Calculated properties

formula	symmetry	case	functional	surface energy σ [J m-2]
Heusler MnRh2Sn(110)	Fm-3m, No. 225	6.6-Å-thick slab	DFT (PBEsol)	1.64
Zn2Al3(001)	C2/m, No. 12	17.9-Å-thick slab	DFT (PBEsol)	1.08